Calculated properties

Task: estimate the r²SCAN+rVV10 result for Na7PbLi8S8 in Cm, no. 8 (intermediate defect pair).
Answer: pair interaction energy (negative = attractive) -0.763 eV

Q: What does r2SCAN give for ordered Cd0.4Zn0.6Se in R3m, no. 160?
A: The average volume per atom is 25.1 A^3/atom.

Q: What does PET-OMat-S (machine-learned potential) give for MoRu5Co in P3m1, no. 156?
A: The incompressibility is 261 GPa.

Task: estimate the HSE12s result for the (100) surface of Zr2Zn3 in Fdd2 (4.6 Å film).
Answer: calculated bandgap energy 0.00 eV

Q: What does PBEsol+DMFT give for Hf3Pd4 in R-3?
A: The maximum PM-phase persistent d-shell moment is 0.019 μB and the instantaneous d-shell moment (maximum over sites) is 0.823 μB.

Task: estimate the rMS-RPBEl result for pyrochlore Sm2Ru2O7.
Answer: DOS within ~0.4 eV of EF 0.995 states/eV per atom, spin polarization near EF 25.63 % and largest atomic spin magnetic moment 5.055 μB

Q: What does PET-MAD-S 1.6 (machine-learned potential) give for the (100) surface of Ti2Pd2In in P4/mbm (7.4 Å film)?
A: The surface energy σ is 1.76 J/m^2.

Task: estimate the r²SCAN+rVV10 result for MnAl5(10-10) in P-62m, no. 189 (film thickness 4.0 Å) (remark: doubtful).
Answer: work function φ 4.14 eV